compound	symmetry	system	theory	remark	γ_surf [J m-2]
Co2Ni3Cu2	I4mm	(100) face, 6.1 Å film	r²SCAN	-	2.33
SrAgIn2Sn	I4mm	(100) surface, 9.2 Å film	GGA-PBEsol	-	0.70
HfWO4	Cmmm	(100) face, 10.2 Å film	GGA-PBEsol	-	1.14
LaPtPdIn	R3m	(11-20) face, 4.6 Å film	HSE12s+SOC	doubtful: it includes the strain energy of another functional's geometry	1.08
K2SnBr4	C2/m	(110) face, 8.1 Å film	LDA	doubtful: it includes the strain energy of another functional's geometry	0.19
Bi3SeS3	P21/m	(010) face, 3.8 Å film	rev-vdW-DF2	doubtful: it includes the strain energy of another functional's geometry	0.32
Ca3Pd2Ga3Ge	P-62m	(10-10) face, 18.8 Å film	GGA-PBEsol	-	1.03
Ag3PTe4	Pmn21	(100) face, 17.3 Å film	HSE	-	0.17